Calculated properties

PBEsol gives Ti₂VMoN₂ (Imm2) (+1% uniaxial strain along [010]) a density of states within about 0.2 eV of the Fermi level of 0.721 states/eV per atom, an energy relative to the unstrained cell of 1.269 meV/atom and a uniaxial stress, positive in tension of 3.733 GPa.